| compound | symmetry | system | method | Bader charge of Ru [e] | magnetic moment of Ru [μB] | relaxation volume [Å³] | shortest Ru-Ni distance [Å] | shortest Ru-Al distance [Å] |
|---|---|---|---|---|---|---|---|---|
| Al3Ni2 | P-3m1 | Ru_Al center, lowest-energy inequivalent site | DFT-r2SCAN | -1.00 | 0 | 0.0 | 2.46 | 2.64 |